Simulation summary

hexagonal KLi2P (P6/mmm)
functional: HSE06
calculated least direct gap: 0.54 eV
density: 1.33 g/cm³
energy above competing phases: 65 meV/atom

cubic TiMoTc2 (Fm-3m)
functional: r2SCAN
phonon-limited resistivity at 300 K along the best direction in r2SCAN, with any correction for spin-orbit coupling: 10.80 μΩ cm